rev-vdW-DF2 gives a two-dimensional structure of niobium disulfide (two layers, parallel, S over S) a DOS within ~0.2 eV of E_F of 0.889 states/eV per atom and a binding energy per unit area between the two layers of 0.276 J m-2.

PBE predicts that Hg1 Mg2 Pt2 Si2 Tl1 in P3m1 (1 + 1 superlattice) has a ρ of 8.967 g/cm^3, a mean distance to the closest neighbouring atom of 2.668 Å, a cell parameter a of 4.199 Å, a c-axis length of 10.91 Å, a mean nearest-neighbour (NN) distance of mercury for a coordination number of 11 of 2.957 Å and a mean nearest-neighbour (NN) distance of thallium for a coordination number of 11 of 3.434 Å.